Computed values

| Crystal | System | Method | Remark | Result |
|---|---|---|---|---|
| N on O's site in amorphous In-Ga-Zn oxide (In:Ga:Zn = 3:2:1) | at an O site originally bonded to Ga at 1.88 Å, Zn at 1.98 Å, In at 2.36 Å, In at 2.58 Å | HISS | a learned potential made the glass; not checked against measurements, and a related check on crystals missed; one site in one model | transition level below conduction band (+1/-1) 1.40 eV; transition level above valence band (+1/-1) 1.91 eV |
| Cl on O's site in amorphous InGaZnO4 of low density (4.75 g/cm³) | at an O site originally bonded to Zn at 2.06 Å, In at 2.07 Å, In at 2.09 Å | DD-PBE0 | a learned potential made the glass; not checked against measurements; one site in one model; the ion has left its site, so it's more like an interstitial near a neutral vacancy | transition level below conduction band (+1/-1) 0.60 eV |